Computed values

- C19H10BrCl3O (P-1): r²SCAN+rVV10 magnitude of C$_{Q}$(Br) 546 MHz, frequency of the uppermost Br NQR line 274 MHz